Computed values

With HSE06 on r2SCAN geometries, we obtain for an O atom (bonded to 1 In and 2 Ga at 1.81 to 2.10 Å) in amorphous phase of InGaZnO4 (3 K/ps quench) (defect-free, melt-quenched sample 3) (remark: such values missed their lab check; a learned potential made the glass) a quadrupole coupling C_Q of ¹⁷O of 3.87 MHz.
Calculations on the gas-phase reaction MoOF4 + SiH3NHSiH3 → Mo(N(SiH3)2)(OH)F4 (second reactant: a molecular model of an imide bridge; surface modeled: silicon nitride) with ωB97X-D3(BJ) yield a Hirshfeld charge on the Mo in the first reactant of 1.13 e, a H-N distance (reacting bond in the second reactant) of 1.01 Å and a H-N Mayer bond order (reacting bond in the second reactant) of 0.91.
With harmonic transition-state theory on optB88-vdW//rev-vdW-DF2, we obtain for the reaction Si2H6* → 2 SiH3* on Mo(110) precovered with 4.5 N(CH3)2 per nm² (1.12 nm² cell) (remark: the same calculation in rev-vdW-DF2 missed its lab check on clean surfaces' barriers; it may split as it lands; only an estimate, as no saddle converged) a log10 of the forward rate constant in s⁻¹ (200 °C) of -0.8, a log10 of the forward rate constant in s⁻¹ (300 °C) of 1.0 and a log10 of the forward rate constant in s⁻¹ (400 °C) of 2.3.
With r²SCAN, we obtain for SiGe (F-43m) with In on 3.7% of the Ge sites (8.7×10²⁰ cm⁻³) (ordered alloy, periodic array of neutral dopants, at the undoped r2SCAN lattice) (remark: the same calculation in HSE06 missed its lab check) a change from spin-orbit coupling in the optical effective mass (undoped host with as many holes in rigid bands) of 8 %.
Calculations on tetrakis(dimethylamido)hafnium adsorbed on a full inhibitor layer of tris(dimethylamino)(methyl)silane (bound by SiMe(NMe2)3 + H* → SiC5H15N2* + C2H7N; 1.4 per nm²), less one molecule per cell, on amorphous SiO2 with 4.1 OH per 100 Å² of surface (1.45 nm² supercell) with transition-state theory on rev-vdW-DF2//r2SCAN+rVV10 (remark: not checked against measurements; one patch of a glass that a learned potential made; the slab has a lower form; with estimated vibrations) yield a Arrhenius activation energy of molecular desorption (250 °C) of 1.02 eV, a log10 of the rate constant of molecular desorption in s⁻¹ (150 °C) of 7.0, a log10 of the rate constant of molecular desorption in s⁻¹ (250 °C) of 9.3 and a log10 of the rate constant of molecular desorption in s⁻¹ (350 °C) of 10.9.
With DD-r2SCAN, we obtain for interstitial O in wurtzite GaN (P63mc) (net spin 1 μB at charge +1 and 0 μB at charge 0) (remark: the same atoms are lower as another defect; such barriers missed their lab check, and real ones can be far lower) a Marcus capture barrier (hole capture at charge 0) of 0.02 eV.
With PBEsol on rescaled r2SCAN geometries, we obtain for an unsupported (110) film with a thickness of 0.7 nm, made of tantalum (Ta) (Im-3m, cubic) (3-atomic-layer slab, ordered Cl adsorption on the top side at a coverage of 6.5 × 10¹⁴ atoms/cm², conduction along [1-1-1] at 300 K) (remark: not checked against measurements) a ballistic conductance per width of 9.35 G₀/nm, a ballistic conductance per cross-sectional area of 1.04 ×10¹⁵ S/m², a ratio to the bulk's ballistic conductance per area of 0.578, a ratio to the bulk's conductivity (at the same constant relaxation time) of 0.401 and a ratio to the clean film's ballistic conductance (along the same crystal direction) of 0.714.
With PBEsol ΔSCF on r2SCAN geometries, we obtain for an O atom (bonded to 2 Si at 1.64 to 1.65 Å with an angle of 129°; 3.2 Å into the amorphous SiO2 from the electrode's outer plane) in a stack of a-SiO2 between two Ru(0001) contacts (1.1 extra O/nm²) (remark: atoms' shifts narrowly missed their lab check; one small model of the interface; the oxide's binding energies are probably too high) a core-level O 1s binding energy (from the Fermi level, calibrated to one measured line) of 531.66 eV.
Calculations on the product complex of the gas-phase reaction Si(CH3)3(N(CH3)2) + HOSiH2OSiH2OH → Si(CH3)3(OSiH2OSiH2OH) + HN(CH3)2 (singlet; path: proton relay through the neighboring OH; second reactant: a molecular model of a pair of neighbouring silanols; surface modeled: silica) with r2SCAN-D4//ωB97X-D3(BJ) (remark: not checked against measurements) yield an enthalpy at 298 K relative to the separated reactants of -129.7 kJ/mol.
With r2SCAN on r2SCAN+rVV10 cells, we obtain for amorphous Al2SiO5 (remark: a learned potential made the glass) a static dielectric constant of 6.53 and an electronic dielectric constant of 2.55.
Calculations on CH3N(CH2)CH3_ads on rhodium (111) with optB88-vdW//rev-vdW-DF2 (remark: the same calculation in rev-vdW-DF2 missed its lab check) yield a formation energy (against CH4(g), NH3(g) and H2(g)) of 1.60 eV.
Calculations on the reaction [C5HF6O2]* + RuO4 → [C5HF6O2]O2RuO2* at a full inhibitor layer of hexafluoroacetylacetone (enol) (bound by Hhfac + NH2* → C5HO2F6* + NH3; 1.7 per nm²) on amorphous Si3N4 with 4.3×10¹⁴ cm⁻² NH2 and 4.3×10¹⁴ cm⁻² NH (1.16 nm² supercell, gas pressure 10 Pa) with transition-state theory on r2SCAN+rVV10 (remark: not checked against measurements; its edge-sharing tetrahedra may be unusually reactive; its electronic state is in doubt; one patch of a glass that a learned potential made; the slab has a lower form; with estimated vibrations) yield a log10 of the reverse rate constant in s⁻¹ (250 °C) of 1.3.